DFT results

| compound | space group | method | Debye temperature from elastic wave velocities [K] |
|---|---|---|---|
| ordered CsI0.5Br1.5 | Cm | GGA-PBEsol | 82.38 |
| La2AsTe | Pmmn | GGA-PBEsol | 246.0 |
| Ag3Al2GaS6 | P31m | HSE06 hybrid DFT | 321.5 |
| RbKZnGe | Amm2 | GGA-PBEsol | 159.5 |
| Rh4Ni | Immm | GGA-PBEsol | 495.8 |
| BaZn2Al | R-3m | GGA-PBEsol | 238.7 |
| BaPdSeS | P2_1/m | r2SCAN meta-GGA | 192.0 |
| Nb2Au | Fmmm | GGA-PBEsol | 286.0 |
| YNb2O6 | C2/m | GGA-PBEsol | 439.4 |
| MgIn2SeSTe2 | P1 | HSE06 hybrid DFT | 185.4 |
| TaAlN2 | P3m1 | r2SCAN meta-GGA | 446.1 |
| wolframite-type gallium niobate | - | GGA-PBEsol | 554.8 |